{"formula": "monoclinic Bi6AuPtNi2", "sg": "Pm", "xc": "MACE-MPA-0 (machine-learned potential)", "formation energy per atom [eV atom⁻¹]": -0.10}
{"formula": "orthorhombic VNbSc2O8", "sg": "Amm2", "xc": "HSE06 hybrid DFT", "formation energy per atom [eV atom⁻¹]": -3.11}
{"formula": "triclinic CdZnZr4O", "sg": "P-1", "xc": "SevenNet-0 (machine-learned potential)", "remark": "doubtful: it relaxed to a cell whose proportions differ from the given one's by over 8%", "formation energy per atom [eV atom⁻¹]": -0.65}
{"formula": "monoclinic Pt2Hf3Se10", "sg": "C2/m", "xc": "PET-OMat-S+D3(BJ) (machine-learned potential)", "formation energy per atom [eV atom⁻¹]": -0.92}
{"formula": "monoclinic Zn2SrK2Se4", "sg": "C2/m", "xc": "DFT (PBEsol)", "formation energy per atom [eV atom⁻¹]": -1.16}
{"formula": "Al4Se5S", "sg": "Cm", "xc": "HSE06+D3(BJ)", "formation energy per atom [eV atom⁻¹]": -1.02}
{"formula": "tetragonal PtIrW2", "sg": "P4/mmm", "xc": "r2SCAN meta-GGA", "formation energy per atom [eV atom⁻¹]": -0.24}
{"formula": "orthorhombic GaAlRu", "sg": "Fdd2", "xc": "SCAN", "remark": "doubtful: it includes the strain energy of another functional's geometry", "formation energy per atom [eV atom⁻¹]": -0.70}
{"formula": "SrMg5SeS5", "sg": "P1", "xc": "SCAN+rVV10", "remark": "doubtful: it includes the strain energy of another functional's geometry", "formation energy per atom [eV atom⁻¹]": -1.76}
{"formula": "Na3LiO4", "sg": "Cm", "xc": "DFT (PBEsol)", "formation energy per atom [eV atom⁻¹]": -1.14}
{"formula": "monoclinic Mo2Ta4ZrHfC6", "sg": "Pm", "xc": "DFT (PBEsol)", "formation energy per atom [eV atom⁻¹]": -0.54}
{"formula": "monoclinic Ga2AlInP3Sb", "sg": "Pm", "xc": "DFT (PBEsol)", "formation energy per atom [eV atom⁻¹]": -0.26}
{"formula": "Hf4RuZn3", "sg": "P4/mmm", "xc": "DFT (PBEsol)", "formation energy per atom [eV atom⁻¹]": -0.34}
{"formula": "rhombohedral Au3Y2Ca2", "sg": "R-3m", "xc": "r2SCAN meta-GGA", "formation energy per atom [eV atom⁻¹]": -0.75}
{"formula": "tetragonal Ti2Sc2Ge2N", "sg": "I4/mmm", "xc": "vdW-DF2", "remark": "doubtful: it includes the strain energy of another functional's geometry", "formation energy per atom [eV atom⁻¹]": -0.94}
{"formula": "AgBrCl", "sg": "P21/m", "xc": "r2SCAN+D3(BJ)", "formation energy per atom [eV atom⁻¹]": -0.51}